| crystal | case | functional | remark | quadrupole interaction constant C_Q of the ⁷¹Ga nucleus [MHz] | η (EFG) |
|---|---|---|---|---|---|
| amorphous InGaZnO4 of low density (5.53 g/cm³) | Ga atom (bonded to 4 O at 1.82 to 1.90 Å), defect-free, quenched sample 6 | r²SCAN | such values missed their lab check; a learned potential made the glass | 21.3 | 0.51 |